DFT results

Formula; Space group; expt.; Functional; Remark; Result
Gd5Ge3C; P63/mcm; -; DFT-r2SCAN; -; "maximum on-site magnetic moment 7.21 μB; Js 0.00 T; Fermi-level spin polarization magnitude 0.0 %; energy change from FM to the most stable non-FM ordering -5 meV per magnetic atom"
CrS; R-3; CrS (monoclinic, C2/c): ordered moment = 3.4 μB (for Cr, neutron diffraction); r²SCAN+rVV10; -; "maximum on-site magnetic moment 3.22 μB; Js 0.00 T; energy change from FM to the most stable non-FM ordering -116 meV per magnetic atom"
LiTi2O3; Immm; -; DFT-r2SCAN; -; "maximum on-site magnetic moment 0.60 μB; Js 0.00 T; Fermi-level spin polarization magnitude 0.0 %; energy change from FM to the most stable non-FM ordering -44.7 meV per magnetic atom"
BaLaMn2O6; Fm-3m; BaLaMn2O6 (A-site ordered perovskite, tetragonal, P4/mmm): saturation moment per atom = 0.6 μB (in 5 T field, magnetization); r²SCAN+U; -; "maximum on-site magnetic moment 3.14 μB; Js 0.68 T; Fermi-level spin polarization magnitude 100 %; energy change from FM to the most stable non-FM ordering 40 meV per magnetic atom"
TaCrSi; Pnma; -; DFT-r2SCAN; -; "maximum on-site magnetic moment 2.25 μB; Js 0.00 T; Fermi-level spin polarization magnitude 0.0 %; energy change from FM to the most stable non-FM ordering -126 meV per magnetic atom"
KNiO2; Pmmn; -; r²SCAN+rVV10; -; "maximum on-site magnetic moment 1.72 μB; Js 0.00 T"
Mn2CrF6; P-1; -; r²SCAN+rVV10; -; "maximum on-site magnetic moment 4.17 μB; Js 0.00 T; energy change from FM to the most stable non-FM ordering -19 meV per magnetic atom"
LaCd2; P6/mmm; -; DFT-r2SCAN; the magnetic order is undecided; "maximum on-site magnetic moment 0.12 μB; Js 0.00 T; Fermi-level spin polarization magnitude 0.0 %; energy change from FM to the most stable non-FM ordering -3 meV per magnetic atom"
FeSiO3(OH); Pm; -; DFT-r2SCAN; -; "maximum on-site magnetic moment 3.79 μB; Js 0.00 T; energy change from FM to the most stable non-FM ordering -64 meV per magnetic atom"
KCuFe2S4; P2; -; DFT-r2SCAN; -; "maximum on-site magnetic moment 3.23 μB; Js 0.00 T; energy change from FM to the most stable non-FM ordering -531.1 meV per magnetic atom"
Cs2KEuF6; Fm-3m; -; DFT-r2SCAN; -; "maximum on-site magnetic moment 5.87 μB; Js 0.32 T; energy change from FM to the most stable non-FM ordering 0.0 meV per magnetic atom"
MnHfO3; R-3; -; DFT-PBE; -; "maximum on-site magnetic moment 4.08 μB; Js 0.00 T; energy change from FM to the most stable non-FM ordering -35.9 meV per magnetic atom"